First-principles data

compound	space group	system	method	remark	energy of formation [eV]
inverse spinel Co2TiO4	Imma	neutral O monovacancy (next to 3 Co and 1 Ti), 28-atom host supercell, chemical potentials taken from the elemental phases	r2SCAN+rVV10	not the ground state	4.73